Computed values

orthorhombic Sc₃Hf₂ZrIr₆ [#65] | r2SCAN | average distance from Zr to its 14 nearest neighbors 3.001 Å
orthorhombic Mg₄Hf₂Zr₂Cu₃AgIn₄ [#35] | r2SCAN | average distance from Zr to its 14 nearest neighbors 3.131 Å